* Ni at the Σ17 (410)[001] symmetric tilt grain boundary in fcc Cu, substituting for Cu 1.9 Å from the boundary plane, one solute atom per 0.79 nm²: DFT (r2SCAN) (remark: this method missed its lab check) energy change on moving the solute from a substitutional site in bulk Cu to the segregation site 0.04 eV